RPBE//r2SCAN+rVV10 predicts that the reaction HCl(g) → HCl(surface, split or whole) on initially bare a-Al2O3 with 14.4 HCl adsorbed per nm² (lateral cell area of 1.11 nm²) (remark: not checked against measurements; a rebuilt layer, which a real surface needn't reach; one patch of a glass that a learned potential made) has a coverage-averaged reaction energy, 0 → this coverage of -0.43 eV and a mean reaction energy between 9.9 nm⁻² and this coverage of 0.02 eV. r2SCAN+rVV10 gives the band of the antisymmetric deformation of CH3 bonded to Si (6 modes per cell) at the reacting site after the step O-H* + SiMe3(NMe2) → O-SiMe3* + HNMe2 on dimerized Si(100)-(2×1) slab with one Si–OH and one Si–H bond per dimer (all Si–OH on the same side of the row) (lateral cell size 1.2 nm²) (remark: the product may have lower forms) a harmonic freq. (intensity-weighted avg.) of 1445 cm⁻¹ and a vibrational wavenumber in the harmonic approximation with hydrogen exchanged for deuterium of 1043 cm⁻¹. HSE06 on r2SCAN+rVV10 geometries gives Hf0.5Zr0.5O2:Ca (Pca2₁, 3.12% cation-site substitution, 1.56% of O sites vacant for charge balance) ((001) thin film, -2% epitaxial strain, one Zr16Hf15CaO63 SQS supercell, lowest unconstrained path found for ferroelectric switching of 32 f.u.) (remark: not checked against measurements; the path passes a structure below both polar states) an activation barrier for ferroelectric switching of 31.7 meV per formula unit. hybrid DFT (HSE06) gives the P–vacancy complex (P_Si–Vac_Si) in quartz (silica) in P3221 (charge 0, spin 1/2, about C1 symmetry, nucleus: Si with 4 O at 1.60 to 1.62 Å, 3.59 Å from the atom with the most spin) (remark: the isotropic part lacks core polarization) a ²⁹Si Fermi contact term of -0.17 MHz and a ²⁹Si anisotropic hyperfine parameter b (with A∥ = a + 2b) of -0.30 MHz. ωB97M-V//r2SCAN+rVV10 predicts that an inhibitor layer of CF3COOH (bound by CF3COOH + NH2* → C2O2F3* + NH3) on amorphous Si3N4 with 4.3 NH2 and 4.3 NH per nm² (1.16 nm² cell) (remark: r2SCAN+rVV10 missed its lab check on layers' densities and losses; one patch of a glass that a learned potential made; the slab has a lower form) has a saturation coverage, until sites run out or further molecules gain over 0.7 eV less than the first of 3.4 molecules per nm². a collision-limit estimate on r2SCAN-D4//PBE0-D3(BJ) predicts that the gas-phase reaction Fe(CO)4(PEt3) → Fe(CO)4 + PEt3 (remark: not checked against measurements; a ground state's spin is unsure) has a log10 of the upper limit to the high-pressure-limit rate constant (s⁻¹) at 200 °C of -4.4, a log10 of the upper limit to the high-pressure-limit rate constant (s⁻¹) at 300 °C of 0.1 and a log10 of the upper limit to the high-pressure-limit rate constant (s⁻¹) at 400 °C of 3.3. r2SCAN + Landauer transport gives the fcc Cu(111) / AlNi-terminated Cmmm Ni5Al3(001) junction (listed bottom to top, 14:3 surface-cell match, strain ≤ 2.5%, close-packed rows parallel) (remark: this method missed its lab check on sharp joins of pure metals; an idealized interface; it has moments that may be an artifact) an area-specific resistance of 1.48 fΩ m², an electron reflection coefficient R (mean), bottom Cu side incidence of 67.4 %, a mean electron reflection probability, upper Ni5Al3 side of 40.9 % and an area-normalized Landauer conductance of 0.3655 ×10¹⁵ S/m². r2SCAN+rVV10 gives an individual molybdenum atom adsorbed on the (0001) surface of cobalt under an equibiaxial compressive strain of 1.5% (remark: not checked against measurements) a hopping barrier along the easiest diffusion direction of 0.203 eV. optB88-vdW//rev-vdW-DF2 predicts that SiH3N(C(CH3)(NCH3))(CH3)* → SiH2N(C(CH3)(NCH3))(CH3)* + H* on the Si-terminated CoSi2(111) surface (remark: the same calculation in rev-vdW-DF2 missed its lab check; the saddle is mainly another motion than the bond's breaking) has an activation barrier relative to the adsorbed reactant of 0.48 eV and an E_TS − E(gas-phase reactant) of -0.69 eV. rev-vdW-DF2 gives Rh(cyclo[CCHCHCHCH])(CO)2 adsorbed on Si-terminated MnP-type RhSi(011) (axes b < a < c) (remark: this method missed its lab check) a formation energy referenced to solid Rh and gas-phase CH4, H2O and H2 of 8.07 eV. r2SCAN+rVV10 predicts that one He atom in borophosphosilicate glass with three B and two P to 14 Si (modelled as Si28B6P4O75) (at one cell's lowest site, centred 2.98 Å from the nearest atom of the undisturbed glass, closest contact He to O 2.98 Å) (remark: not checked against measurements; the glass is a bond-switching model) has an incorporation energy relative to the isolated gas species (negative if bound) of -0.04 eV and a zero-point energy (ZPE) contribution to the energy of solution of 0.01 eV. ωB97M-V/SMD//B3LYP-D4 predicts that Si–Ge bond oxidation in SiH(OH)2-GeH3 (SiGe cluster model) by aqueous H2O2 (extra explicit H2O: 3, etchant: 1 mol/L, reaction type: multistep oxidation) (remark: this method missed its lab check) has a complexation free energy at 25 °C (reactant complex minus separated reactants) of 23.1 kJ mol⁻¹, a Gibbs free energy of the first intermediate (adduct) relative to the separated reactants at 25 °C of 78.3 kJ mol⁻¹, a Gibbs free energy change from the separated reactants to the second intermediate, an adduct, at 25 °C of 49.7 kJ mol⁻¹, a Gibbs energy of the third transition state relative to the separated reactants (Ge-O forms, Si-Ge breaks, O-O breaks and H transfer, 25 °C) of 95.0 kJ/mol and a product-complex free energy at 25 °C, referenced to the free reactants of -460.4 kJ mol⁻¹. hybrid DFT (HSE06) gives a B-for-O substitution (B_O) in monoclinic gallium(III) oxide (Wyckoff position 4i, 3-fold coordinated by Ga, average bond length 1.91 Å) (remark: this charge state isn't settled) a minimum B–O interatomic distance in charge state 0 of 1.48 Å, a boron displacement from the lattice site in the 0 charge state of 0.73 Å, a minimum B–O interatomic distance in charge state -1 of 1.59 Å and a boron displacement from the lattice site in the -1 charge state of 0.71 Å. RPBE + a Boltzmann size-effect model predicts that delta′-Al3Li (grain-boundary-free, perfectly rough surfaces (p = 0), orientationally averaged) (remark: not checked against measurements; its bulk resistivity comes from a calculation that missed its lab check) has a film resistivity ρ at t = 5 nm, T = 295 K of 12.4 μΩ-cm, a film resistivity ρ at t = 10 nm, T = 295 K of 8.93 μΩ-cm, a film resistivity ρ at t = 20 nm, T = 295 K of 6.99 μΩ-cm and a film resistivity ρ at t = 50 nm, T = 295 K of 5.77 μΩ-cm. RPBE-D3//r2SCAN+rVV10 predicts that AlMe2Cl adsorbed on GaN(10-10), with one F on each top Ga and one H on each top N (coverage 1.01 per nm², reacted: split into AlCH3FCl (with F from the surface, on F) and CH3 (on Ga), 1 Al-C bond opened) (remark: not checked against measurements; counts from the monomer, though the vapour can be largely dimers; other products may be lower) has a reactive adsorption energy from the gas (negative if exothermic) of -2.25 eV. LAK on r2SCAN geometries gives an In atom (bonded to 5 O at 2.04 to 2.64 Å) in amorphous InGaZnO4 of low density (5.24 g/cm³) (defect-free, quenched sample 4) (remark: such values missed their lab check, which had only other elements; a learned potential made the glass) a ¹¹⁵In NMR quadrupolar coupling parameter C_Q of -266 MHz.